compound, symmetry, system, experiment, theory, remark, result
ZnSiAsSb, -, "(11-20) film, about 8 Å thick (on the ordered crystal's own axes), with Bi for the outermost As", -, PW91, -, IP 4.4 eV
PdNiAgIn2, P3m1, "(11-20) surface, 4.4 Å film", -, GGA-PBEsol, -, mean nearest-neighbour distance 2.625 Å; film thickness (nucleus to nucleus) 2.740 Å; shortest interatomic distance 2.586 Å
tetragonal zircon BiVO4, -, -, -, HSE06 hybrid DFT, -, calculated E_gap 3.8 eV
Fe(110), No. 225, 10.8 Å film, "Fe (phase not stated): mean surface energy 2 J/m² (high temperature, creep of wires)", GGA-PBEsol, doubtful, surface energy γ 3.6 J/m²
CsCl-type ZrRu(110), -, 9.1 Å film, -, GGA-PBEsol, -, electronic DOS in a window of about ±0.2 eV centered on the Fermi energy 0.770 states/eV per atom
GeSi4C, Imm2, "(010) surface, 7.3 Å film", -, PET-OMAD-S (machine-learned potential), -, surface energy γ 1.3 J/m²
LiI, -, "(110) film, about 11 Å thick, with Br for the outermost I", -, GGA-PBEsol, -, IP 5.3 eV
Ge2N2O(010), No. 36, 8.7 Å film, -, HSE06@PBE, -, calculated minimum direct band gap 3.073 eV
Ga4AlP5(100), No. 119, 3.9 Å film, -, GGA-PBE, -, surface energy γ 0.6 J/m²
PtNiSi2(100), No. 31, 7.0 Å film, -, GGA-PBE, -, electronic DOS in a window of about ±0.2 eV centered on the Fermi energy 0.440 states/eV per atom
Y2ScGaAl2N6, No. 5, -, -, GGA-PBEsol, -, ΔE_f -1.3 eV atom⁻¹
InGaSe2, No. 8, "sheet, 2 layers", -, PBE+D3(BJ), doubtful, E_vac − E_CBM 4.4 eV
Hg2SeTe, No. 160, "neutral tellurium vacancy defect (Vac(Te)), 28-atom cell, from the pure elements", -, rSCAN, doubtful: it includes the strain energy of another functional's geometry, formation energy 1.2 eV
BaTiO3, No. 6, "neutral oxygen vacancy defect (Vac(O)) (next to 2 Ti), 30-atom cell, from the pure elements", -, MACE-MPA-0 (machine-learned potential), -, formation energy 5.1 eV
SnGe(10-10), No. 186, "11.2 Å film, hydrogen-capped", -, GGA-PBEsol, -, IP 4.4 eV
BiCrS2Br2, No. 25, "sheet, 1 layer", -, vdW-DF2, -, spin polarization near the Fermi level 99.95 %; maximum atom-resolved spin moment 3.141 μ_B
hexagonal close-packed Ir(10-10), -, 14.3 Å film, -, WC, -, electronic DOS in a window of about ±0.2 eV centered on the Fermi energy 1.377 states/eV per atom
LaBO3, -, "(010) film, about 8 Å thick, with Se for the outermost O", -, GGA-PBEsol, -, IP 5.1 eV
Ga2AlP3, -, "(010) film, about 12 Å thick ({110} on the underlying cubic axes), with Sb for the outermost P", -, GGA-PBE, -, mean nearest-neighbour distance 2.396 Å; thickness t measured between outermost atomic centres 10.97 Å; distance from a substituted site to the nearest host atom in the film 2.569 Å
CdZnSnO4, No. 74, -, -, DFT-LDA, -, cell volume per atom 12 Å^3/atom
B2 MnV, -, "indium atom occupying a vanadium lattice site (In(V)), 1 in 16", -, DFT-LDA, doubtful: it includes the strain energy of another functional's geometry, substitutional energy 2.0 eV
zinc blende ZnSe(110), -, 15.9 Å film, "surface energy 0.6 J/m² ((110) face, fracture energy, fracture experiments)", MACE-MPA-0+D3(BJ) (machine-learned potential), -, surface energy γ 0.6 J/m²
CdZnSn2O6, R3, -, -, SevenNet-0 (machine-learned potential), -, bulk modulus K 132 GPa
B20 RhSi, No. 198, "antimony atom occupying a silicon lattice site (Sb(Si)), 1 in 16", -, GGA-PBE, doubtful, substitutional energy 1.8 eV
SnSiO4, Cmmm, -, -, TPSS, doubtful: it includes the strain energy of another functional's geometry, ΔE_f -2.2 eV atom⁻¹
MgTe(001), No. 225, 14.9 Å film, -, GGA-PBE, -, IP 4.9 eV
SrCaTi2O6, I-42m, -, -, GGA-PBEsol, -, ΔE_f -3.3 eV atom⁻¹
Si2CGe, No. 156, "boron atom occupying a carbon lattice site (B(C)) (site 2 of 2), 12.5% B", -, r2SCAN meta-GGA, -, electronic DOS in a window of about ±0.4 eV centered on the Fermi energy 0.088 states/eV per atom
alpha-GeTe(11-20), -, 12.7 Å film, "GeTe (R3m): electron affinity 4.2 eV (2e+20 carriers per cm³, from Al-Al2O3-GeTe junction, tunnelling)", GGA-PBE, -, E_vac − E_CBM 4.1 eV
MoO3, -, "phosphorus atom occupying an oxygen lattice site (P(O)) (site 1 of 3) in a sheet, 4.17% P", -, DFT-LDA, -, net spin magnetisation per cell 1 μ_B; maximum atom-resolved spin moment 0.658 μ_B
TaC, F-43m, "(110) surface, 5.1 Å film", -, GGA-PBE, doubtful, electronic DOS in a window of about ±0.2 eV centered on the Fermi energy 0.272 states/eV per atom
theta-Al2Cu, I4/mcm, "(101) surface, 7.5 Å film", -, PBE+D4, -, vacuum work function 4.6 eV